Y4PdSn3 (Pmm2)
functional: r²SCAN
450 nm reflectance: 41 %
550 nm reflectance: 41 %
633 nm reflectance: 46 %
650 nm reflectance: 47 %

Th7Co3 (P6_3mc, no. 186)
functional: r²SCAN
450 nm reflectance: 65 %
550 nm reflectance: 67 %
633 nm reflectance: 70 %
650 nm reflectance: 71 %

MgRhPt2B (P4/mmm, no. 123)
functional: r²SCAN
450 nm reflectance: 61 %
550 nm reflectance: 62 %
633 nm reflectance: 59 %
650 nm reflectance: 59 %

Y8GaAs3Se4 (R-3m, no. 166)
functional: r²SCAN
450 nm reflectance: 31 %
550 nm reflectance: 23 %
633 nm reflectance: 23 %
650 nm reflectance: 24 %

PdAg4Au (C2/m, no. 12)
functional: r²SCAN
450 nm reflectance: 54 %
550 nm reflectance: 61 %
633 nm reflectance: 67 %
650 nm reflectance: 69 %

Nb2Ru5CuB2 (P4/mbm, no. 127)
functional: r²SCAN
450 nm reflectance: 57 %
550 nm reflectance: 58 %
633 nm reflectance: 58 %
650 nm reflectance: 58 %

Hf4GaN2 (Cmcm, no. 63)
functional: r²SCAN
450 nm reflectance: 43 %
550 nm reflectance: 48 %
633 nm reflectance: 52 %
650 nm reflectance: 52 %

Ti2Ta3Nb2 (C2/m, no. 12)
functional: r²SCAN
450 nm reflectance: 48 %
550 nm reflectance: 44 %
633 nm reflectance: 55 %
650 nm reflectance: 58 %

BaNi4As3 (P4/mmm, no. 123)
functional: r²SCAN
450 nm reflectance: 34 %
550 nm reflectance: 51 %
633 nm reflectance: 59 %
650 nm reflectance: 59 %

AuSn (Pnma, no. 62)
functional: r²SCAN
450 nm reflectance: 77 %
550 nm reflectance: 77 %
633 nm reflectance: 75 %
650 nm reflectance: 75 %

YCuAsO (P4/nmm, no. 129)
functional: r²SCAN
450 nm reflectance: 22 %
550 nm reflectance: 22 %
633 nm reflectance: 12 %
650 nm reflectance: 10 %

Sr3PdPt8 (R-3m, no. 166)
functional: r²SCAN
450 nm reflectance: 54 %
550 nm reflectance: 60 %
633 nm reflectance: 63 %
650 nm reflectance: 64 %